Simulation summary

S on As's site in zinc-blende InAs (space group F-43m) was studied in DD-RSH-CAM + a hydrogenic model with r²SCAN's band mass (remark: spin-orbit coupling matters here, and is left out; this method missed its lab check), where its trap level Et − Ev (+1/0) equals 0.53 eV and its trap depth Ec − Et (+1/0) equals 0.00 eV.